Computed values

- first intermediate on the reaction path for Al–N cleavage by HF$_{2}$⁻(aq) in AlN modeled as the Al(OH)$_{2}$(H$_{2}$O)-NHAl(OH)$_{2}$(H$_{2}$O) cluster, 3 further explicit waters, etchant at 1 mol/L, a path on which the metal first binds the new group; at this point: with the bond whole and a new group other than water on the metal: ωB97M-V/SMD//B3LYP-D4 Wiberg bond index of the Al–N bond to the leaving group 0.47, q$_{IAO}$(central Al) 1.59 e, IAO atomic charge on the departing N atom -1.06 e, Wiberg bond index (WBI) for the new Al-F bond 0.57
- the second transition state in the aqueous cleavage of the Al-N bond of [Al(OH)3-NH2]⁻ (a cluster model of AlN in an alkali) by H3PO4, 3 further explicit waters, etchant at 1 mol/L, a path on which the metal first binds the new group; at this point: Al-N breaks: ωB97M-V/SMD//B3LYP-D4 Wiberg bond index of the Al–N bond to the leaving group 0.09, q$_{IAO}$(central Al) 1.48 e, IAO atomic charge on the departing N atom -0.85 e
- first transition state for Al–N bond cleavage in Al(OH)$_{2}$(H$_{2}$O)-NHAl(OH)$_{2}$(H$_{2}$O) (AlN cluster model) by NH$_{3}$ in water, 3 further explicit waters, etchant at 1 mol/L, a path on which the metal first binds the new group; at this point: Al-N forms: ωB97M-V/SMD//B3LYP-D4 Wiberg bond index of the Al–N bond to the leaving group 0.46, q$_{IAO}$(central Al) 1.52 e, IAO atomic charge on the departing N atom -1.06 e, Wiberg index for the partially formed Al-N bond 0.09
- TS2 structure for aqueous-phase Al–N scission of Al(OH)$_{2}$(H$_{2}$O)-NHAl(OH)$_{2}$(H$_{2}$O) (a molecular model of AlN) by the H$_{2}$PO$_{4}$⁻ anion, 3 further explicit waters, etchant at 1 mol/L, a path on which the metal first binds the new group; at this point: Al-N breaks: ωB97M-V/SMD//B3LYP-D4 Wiberg bond index of the Al–N bond to the leaving group 0.13, q$_{IAO}$(central Al) 1.50 e, IAO atomic charge on the departing N atom -1.07 e
- second intermediate in the aqueous cleavage of the Al-N bond of Al(OH)2(H2O)-NHAl(OH)2(H2O) (a cluster model of AlN) by two HF, 3 further explicit waters, etchant at 1 mol/L, its parts already together, a path on which the metal first binds the new group; at this point: with the bond whole and a new group other than water on the metal: ωB97M-V/SMD//B3LYP-D4 Wiberg bond index of the Al–N bond to the leaving group 0.39, q$_{IAO}$(central Al) 1.49 e, IAO atomic charge on the departing N atom -1.05 e
- first transition state in the aqueous cleavage of the Al-N bond of [Al(OH)3-NH2]⁻ (a cluster model of AlN in an alkali) by HCl, 3 further explicit waters, etchant at 1 mol/L, its parts already together, a path on which the metal first binds the new group; at this point: Al-Cl forms: ωB97M-V/SMD//B3LYP-D4 Wiberg bond index of the Al–N bond to the leaving group 0.40, q$_{IAO}$(central Al) 1.49 e, IAO atomic charge on the departing N atom -0.82 e, Wiberg index for the partially formed Al-Cl bond 0.14